When the surface reaction HCOOH_ads → COOH_ads + H_ads on Rh(111) with 6.0 × 10¹⁴ cm⁻² of preadsorbed CO (A = 1.01 nm²) is calculated with r²SCAN+rVV10//rev-vdW-DF2 (remark: the same calculation in rev-vdW-DF2 missed its lab check on clean surfaces' barriers; the slab's lower magnetic state isn't used; the clean surface's value is doubtful), the ΔETS relative to the clean surface (gas-phase reference for both) is -0.21 eV.
When the reaction MoO2I2* + Al* → MoO2I* + AlI* on Mo(321) precovered with 5.4 Al per nm² (1.11 nm² cell) is calculated with optB88-vdW//rev-vdW-DF2 (remark: the same calculation in rev-vdW-DF2 missed its lab check on clean surfaces' barriers), the ΔETS relative to the clean surface (gas-phase reference for both) is 1.50 eV.
When the reaction Ru(cyclo[CCHCHCHCHCH])(chd)* → Ru(chd)* + cyclo[CCHCHCHCHCH]* on Ru(0001) precovered with 7.5 CO per nm² (1.59 nm² cell, chd: 1,3-cyclohexadiene) is calculated with RPBE//rev-vdW-DF2 (remark: the clean surface's cell may differ in width), the ΔETS relative to the clean surface (gas-phase reference for both) is 2.76 eV.
When the reaction Cu(acac)2* → Cu(CH3C(O)CHC(CH2)O)(acac)* + H* on Al-terminated θ-CuAl2(001) precovered with 1.1 acac per nm² (1.83 nm² cell, acac: acetylacetonate) is calculated with RPBE//rev-vdW-DF2 (remark: the clean surface's value is doubtful), the ΔETS relative to the clean surface (gas-phase reference for both) is 0.53 eV.
We ran r²SCAN+rVV10//rev-vdW-DF2 on the reaction SiH2I2* → SiHI2* + H* on Ni/Si-terminated NiSi(111) precovered with 2.6 Si per nm² (1.16 nm² cell) (remark: the same calculation in rev-vdW-DF2 missed its lab check on clean surfaces' barriers; the clean surface's value is doubtful; DFT didn't follow the whole path; it binds differently on the clean surface) and found that its ΔETS relative to the clean surface (gas-phase reference for both) is 1.47 eV.
We ran RPBE//rev-vdW-DF2 on the elementary step Si3H8* → SiH3SiHSiH3* + H* on the Si termination of C54-TiSi2(111) at 8.8 nm⁻² Si precoverage (A = 1.36 nm²) (remark: the clean surface was searched harder than the layer; it binds differently on the clean surface; the clean surface's value is doubtful) and found that its ΔETS relative to the clean surface (gas-phase reference for both) is 0.99 eV.
We ran optB88-vdW//rev-vdW-DF2 on the reaction MoF6* + H* → MoF5* + HF* on Si-terminated tetragonal MoSi2(112) precovered with 7.3 H per nm² (1.24 nm² cell) (remark: the same calculation in rev-vdW-DF2 missed its lab check on clean surfaces' barriers; a lower path, on which other bonds change too, may exist; the clean surface's value is doubtful; it binds differently on the clean surface) and found that its ΔETS relative to the clean surface (gas-phase reference for both) is 1.11 eV.
We ran RPBE//rev-vdW-DF2 on the reaction Ir(cyclo[CCH2CH2CHCHCH2CH2CH])(MeCp)* → Ir(MeCp)* + cyclo[CCH2CH2CHCHCH2CH2CH]* on Ir(111) precovered with 5.0 O per nm² (A = 1.61 nm²) (remark: only an estimate, as no saddle converged; the clean surface's cell may differ in width; the clean surface's value is doubtful) and found that its ΔETS relative to the clean surface (gas-phase reference for both) is 1.52 eV.
We ran r²SCAN+rVV10//rev-vdW-DF2 on the reaction AlH3(N(CH3)3)* → AlH2(N(CH3)3)* + H* on Al/Ni-terminated NiAl(110) precovered with 1.2 acac per nm² (1.64 nm² cell, acac: acetylacetonate) (remark: the same calculation in rev-vdW-DF2 missed its lab check on clean surfaces' barriers; the clean surface's cell may differ in width) and found that its ΔETS relative to the clean surface (gas-phase reference for both) is 0.07 eV.
When the reaction Al(C2H5)3* → Al(C2H5)2* + C2H5* on Al-terminated RuAl(100) precovered with 4.7 C2H5 per nm² (1.07 nm² cell) is calculated with rev-vdW-DF2 (remark: this method missed its lab check on clean surfaces' barriers; the barrier may be too high, as the path starts above the reactants' lowest state; the layer rearranges into a higher form than its reference, and a lower one may exist; it binds differently on the clean surface), the ΔETS relative to the clean surface (gas-phase reference for both) is 1.80 eV.
We ran r²SCAN+rVV10//rev-vdW-DF2 on the reaction SiH4* → SiH3* + H* on Si-terminated CoSi2(111) precovered with 16.1 Si per nm² (1.12 nm² cell) (remark: the same calculation in rev-vdW-DF2 missed its lab check on clean surfaces' barriers; the clean surface's value is doubtful; it binds differently on the clean surface) and found that its ΔETS relative to the clean surface (gas-phase reference for both) is 0.90 eV.
When the reaction NbCp(CO)4* → Nb(cyclo[CCHCHCHCH])(CO)4* + H* on Si-terminated NbSi2(10-12) precovered with 15.6 Nb per nm² (2.05 nm² cell) is calculated with optB88-vdW//rev-vdW-DF2 (remark: the same calculation in rev-vdW-DF2 missed its lab check on clean surfaces' barriers; the barrier may be too high, as the path starts above the reactants' lowest state; the clean surface was searched harder than the layer; the clean surface's value is doubtful), the ΔETS relative to the clean surface (gas-phase reference for both) is -6.14 eV.